Calculated properties

bcc Mo(110)/F/bcc Mo(110) junction with 3.6 F atoms per nm², bottom layer named first, in-plane close-packed directions parallel
functional: DFT-r2SCAN
remark: an idealized interface
mean Bader charge of the interlayer's F atoms: -0.78 e
shortest F-Mo distance: 2.12 Å